Crystal & Space group & Case & Functional & Result & expt. \\
\hline
monoclinic NaCrO$_2$ & #12 & - & PBE+U & net magnetic moment 0.00 μB per atom & - \\
cubic Ba$_2$ZrSnO$_6$ & #225 & - & r2SCAN & mean electronic relative permittivity 4.275; long-wavelength refractive index (mean over directions) 2.068; birefringence (extraordinary less ordinary index) 0.000 & - \\
tetragonal ordered Sn$_{0.5}$Ge$_{0.5}$O & #129 & +1.5% (001) biaxial strain & LDA & volume 15.2 Å³ per atom & - \\
rhombohedral In$_2$SbBi & #160 & - & MACE-MPA-0 (machine-learned potential) & volume 37.7 Å³ per atom & - \\
NiAs-type MnSe & - & - & r2SCAN & largest spin moment on one atom 4.326 μB & - \\
tetragonal NaSr$_2$CBr & #99 & - & PBE & density of states within about 0.2 eV of the Fermi level 0.316 states/eV per atom & - \\
trigonal Hf$_3$S$_2$Se$_3$Te & #156 & - & r²SCAN+D3(BJ) & volume 25.0 Å³ per atom & - \\
rhombohedral AuAgO$_8$Br$_2$ & #160 & - & PBE+D3(BJ) & lattice constant a 6.417 Å; lattice constant c 26.30 Å; density 3.148 g/cm³; mean distance to the nearest neighbour 1.764 Å; shortest distance from O to its first shell of neighbours 1.639 Å; longest distance from O to its first shell of neighbours 1.749 Å & - \\
tetragonal Ba$_2$ZrTiO$_6$ & #123 & - & r2SCAN & lattice constant a 5.784 Å; lattice constant c 4.127 Å; density 6.130 g/cm³; mean distance to the nearest neighbour 2.187 Å; shortest distance from Ba to its first shell of neighbours 2.892 Å; longest distance from Ba to its first shell of neighbours 2.906 Å & - \\
marcasite-type FeSe2 & Pnnm & - & HSE03 & calculated smallest direct gap 1.877 eV & - \\
body-centered cubic Nb & - & - & PW91 & elastic constant C44 11.93 GPa & C44 28.2 GPa (bcc, single crystal, 298 K) \\
tetragonal RbCuMnS$_2$ & #119 & -1.5% (001) biaxial strain & PBE & strain normal to the (001) plane 1.090 % & - \\
trigonal MoRu$_2$Ir$_2$Al$_4$ & #156 & uniaxial strain ∥ [0001]: +1.5% & PBEsol & calculated band gap 0.00 eV & - \\
KSc2AgO4 & C2/m & -1.5% uniaxial strain along [100] & PBEsol & longest distance from Ag to its first shell of neighbours 2.308 Å; mean transverse strain 0.391 % & - \\
B20 MnSi & - & - & r2SCAN & net magnetic moment 0.98 μB per atom & saturation moment per atom 0.2 μB (B20, spontaneous moment per Mn; helimagnetic in zero field) \\
orthorhombic ordered Ge$_{0.8}$Si$_{0.2}$ & #74 & under biaxial strain of -2.25% in the (010) plane, other dimensions fixed & PET-MAD-S 1.6 (machine-learned potential) & energy relative to the unstrained cell 12.41 meV/atom; mean in-plane stress, positive in tension -4.158 GPa & - \\